Simulation summary

Formula  Space group  Case  Method  Lattice parameter along the a axis [Å]  Unit-cell edge length b [Å]  Lattice parameter c [Å]  Average distance from the dopant site to its 6 nearest neighbors [Å]  Volume change per atom [%]
HfVTe4  P2/m  Fe substituting for V, 1 in 4  rev-vdW-DF2  6.550  3.799  6.551  2.667  -0.761